PBE gives the point defect Br_Se in trigonal ordered HgS0.5Se0.5 [P3m1] (1 of 9 replaced) (remark: doubtful: it includes the strain energy of another functional's geometry) a substitution energy of -0.4 eV. MACE-MPA-0 (machine-learned potential) predicts that the point defect Ge_N (next to 3 Al and 1 In) in monoclinic ordered Sc0.25In0.25Al0.5N [Pm] (1 of 16 replaced) has a substitution energy of 3.9 eV.